| formula | symmetry | method | result |
|---|---|---|---|
| LiIn2NpCl6 | C2/m | r2SCAN+U | V/N 28.2 Å³ per atom |
| Hf3Pd2AuAl3 | P-62m | DFT (r2SCAN) | aluminum 3p occupation number per atom 2.5; centre of gravity of the occupied Al 3p states with respect to the Fermi energy -3.27 eV |
| Nb4GaSnC2 | P-6m2 | DFT (r2SCAN) | nearest-neighbour bond length d(Nb–C) 2.19 Å; nearest-neighbour bond length d(Nb–Ga) 2.82 Å; nearest-neighbour bond length d(Nb–Sn) 2.98 Å |
| Co3Mn3Nb2O16 | P1 | r2SCAN+U | Pugh's ductility index (B/G) 1.91; longitudinal sound velocity 6.77 km/s; transverse wave speed cT 3.76 km/s; average acoustic velocity 4.18 km/s; θ_Debye 567 K; amorphous limit of the lattice thermal conductivity 1.6 W m-1 K-1 |
| Rb5TlI6 | C2/m | r2SCAN+rVV10 | thallium electric field gradient (Vzz) -0.159 ×10²¹ V/m²; asymmetry parameter of the electric field gradient at Tl 0.17 |
| ZnVCl4 | P2/m | r2SCAN+U+rVV10 | mean Zn Bader volume 10.2 Å³; mean V Bader volume 11.1 Å³; mean Cl Bader volume 26.6 Å³ |
| RuP | Pnma | DFT (r2SCAN) | Ru 4d partial density of states at the Fermi level per eV per Ru atom 0.31; P 3p partial density of states at the Fermi level per eV per P atom 0.055 |
| Li7(NH)3(NH2) | Pna21 | DFT (r2SCAN) | energy above the convex hull 6 meV atom⁻¹; crystal binding energy relative to isolated atoms 3.19 eV atom⁻¹; ρ_calc 1.42 g/cm³ |
| Na4MnO4 | P-1 | hybrid DFT (HSE06) | theoretical band gap Eg 2.38 eV |
| ZnGaAl2 | P4/mmm | DFT (r2SCAN) | formation energy per atom 0.07 eV atom⁻¹ |
| Sr3AcSb2N | Immm | r2SCAN+rVV10 | antimony 5p occupation number per atom 4.5; Sb 5p-band center vs. VBM (occupied states) -1.67 eV; nitrogen 2p occupation number per atom 4.3; N 2p-band center vs. VBM (occupied states) -1.76 eV |
| Ca2RhZn6 | P-3m1 | DFT (r2SCAN) | density of electronic states at εF 0.37 per eV per atom |
| CaRh5Sb2 | Immm | DFT (r2SCAN) | ⟨q_Bader⟩(Ca) 1.43 e; ⟨q_Bader⟩(Rh) -0.45 e; ⟨q_Bader⟩(Sb) 0.40 e |
| M-type holmium tantalate | - | DFT (r2SCAN) | conduction-band effective mass 1.50 m_e |
| Ca3NiMnO6 | R-3c | r2SCAN+U | conduction-band effective mass 4.30 m_e |
| ZrPt2Zn | Pmmn | DFT (r2SCAN) | ρλ along the worst axis 22.4 ×10⁻¹⁶ Ω m² |